Calculated properties

hafnium dioxide (Pca2₁), La–Ta defect pair (La_{Hf}–Ta_{Hf}), charge +1, spin 1/2, about C1 symmetry, nucleus: Hf with 7 O at 2.02 to 2.24 Å, 2.09 Å from the atom with the most spin
functional: DFT-HSE06
remark: a lower, rearranged state exists; the electron may be partly the host's own; the isotropic part lacks core polarization
isotropic component of the ¹⁷⁷Hf hyperfine tensor: -25.5 MHz
dipolar ¹⁷⁷Hf hyperfine coupling constant T (A∥ = a_iso + 2T): -0.89 MHz